TiMoSi2 [Pmn2_1, #31] / DFT (PBEsol) / ΔE_f -0.59 eV atom⁻¹
SnGe3Se4 [Pm-3m] / optB88-vdW / ΔE_f -0.35 eV atom⁻¹
VCoSi [Pnma] / DFT (PBE) (remark: doubtful: it includes the strain energy of another functional's geometry) / ΔE_f -0.59 eV atom⁻¹
Mg6SiGe2 [Immm, #71] / LAK (remark: doubtful: it includes the strain energy of another functional's geometry) / ΔE_f -0.20 eV atom⁻¹
PtS2 [P-3m1, #164] / PET-MAD-S 1.6+D3(BJ) (machine-learned potential) (remark: doubtful: it relaxed to a cell whose proportions differ from the given one's by over 8%) / ΔE_f -0.55 eV atom⁻¹; vs observed: formation enthalpy -26.4 kcal/mol, or -0.382 eV/atom (298 K)
ScGa2Al3N6 [C2/m] / PET-MAD-S 1.6 (machine-learned potential) / ΔE_f -1.16 eV atom⁻¹
Sc2GeSiO7 [Cm, #8] / MACE-MPA-0 (machine-learned potential) / ΔE_f -3.02 eV atom⁻¹
Nb3W3C5 [Cm] / DFT (PBEsol) / ΔE_f -0.33 eV atom⁻¹
MgTiSnO5 [Cmc2_1, #36] / r2SCAN meta-GGA (remark: doubtful: it includes the strain energy of another functional's geometry) / ΔE_f -2.71 eV atom⁻¹
BaSrAl8 [C2/m] / MACE-MPA-0 (machine-learned potential) / ΔE_f -0.23 eV atom⁻¹
ordered Sn0.0625Ge0.0625Si0.875 [Cm, #8] / PET-OMat-S (machine-learned potential) / ΔE_f 0.04 eV atom⁻¹
HfNb3Ti2C6 [C2/m, #12] / DFT-LDA (remark: doubtful: it includes the strain energy of another functional's geometry) / ΔE_f -0.81 eV atom⁻¹
SrPbBa2Ti4O12 [I4/mmm, #139] / MACE-MPA-0 (machine-learned potential) / ΔE_f -3.05 eV atom⁻¹
ordered TiNiSn0.5Si0.5 [Pmn2_1, #31] / PET-OMat-S (machine-learned potential) / ΔE_f -0.56 eV atom⁻¹
γ-InSe [R3m, #160], free-standing 2D crystal, 1-layer / rev-vdW-DF2 (remark: doubtful: it includes the strain energy of another functional's geometry) / ΔE_f -0.44 eV atom⁻¹
PbSnO2 [P4mm, #99] / DFT-LDA / ΔE_f -1.33 eV atom⁻¹
CuGaSSe [Cc, #9] / DFT (PBE) / ΔE_f -0.52 eV atom⁻¹
WS2 [P63/mmc] / PET-MAD-S 1.6+D3(BJ) (machine-learned potential) / ΔE_f -1.01 eV atom⁻¹; vs observed: formation enthalpy -259.41 kJ/mol (298 K)
BaZrAl4Si3Ge [Pm, #6] / MACE-MPA-0 (machine-learned potential) / ΔE_f -0.21 eV atom⁻¹
VNiF [R3m, #160] / DFT-LDA (remark: doubtful: it includes the strain energy of another functional's geometry) / ΔE_f -1.06 eV atom⁻¹
Hg2AsI [R3m] / PBE+D3(BJ) / ΔE_f -0.12 eV atom⁻¹
Sn2Ge2Hf3SiO16 [Pmm2] / SevenNet-l3i5 (machine-learned potential) / ΔE_f -2.36 eV atom⁻¹
NbMoS4 [C2/m] / PET-OMat-S (machine-learned potential) (remark: doubtful: it includes the strain energy of another functional's geometry) / ΔE_f -0.93 eV atom⁻¹
Ge3Sn3P5N3 [P-6, #174] / PET-MAD-S 1.6 (machine-learned potential) / ΔE_f 0.36 eV atom⁻¹
ScInGa2Al4P8 [Pm] / PET-OMat-S+D3(BJ) (machine-learned potential) / ΔE_f -0.50 eV atom⁻¹
Pt3S3TeSe2, free-standing 2D crystal / DFT (PBE) / ΔE_f -0.34 eV atom⁻¹
Ge2SiCN4O2 [P1, #1] / r2SCAN meta-GGA (remark: doubtful: it includes the strain energy of another functional's geometry) / ΔE_f -0.73 eV atom⁻¹
CsKAgBiI6 [F-43m, #216] / DFT (PBEsol) / ΔE_f -0.99 eV atom⁻¹
low cristobalite (SiO2) / DFT (PBE) (remark: doubtful: it includes the strain energy of another functional's geometry) / ΔE_f -2.80 eV atom⁻¹; vs observed: formation enthalpy -904.55 kJ/mol (low cristobalite (α), 298 K)
TiSn3S4Te2Se2 [Cm] / PET-OMat-S (machine-learned potential) / ΔE_f -0.48 eV atom⁻¹
NbTiN2 [P-3m1, #164] / AM05 (remark: doubtful: it includes the strain energy of another functional's geometry) / ΔE_f -1.53 eV atom⁻¹
ScInSe3 [P3m1, #156] / PBE+D3(BJ) / ΔE_f -1.09 eV atom⁻¹